{"formula": "FrLiHgS2", "sg": "I-4m2", "case": "In substituting for Hg, 20% In", "xc": "r2SCAN", "length of lattice vector a [Å]": 4.343, "unit-cell parameter c [Å]": 14.54, "doped-site bond distance d_avg, averaged over the 4 nearest neighbours [Å]": 2.477, "ΔV_atom/V_atom [%]": 2.538}